DFT results

Compound & Symmetry & Functional & Average of the 8 shortest interatomic distances from the W site [Å] \\
\hline
monoclinic tungsten diphosphide & C2/m & PBEsol & 2.518 \\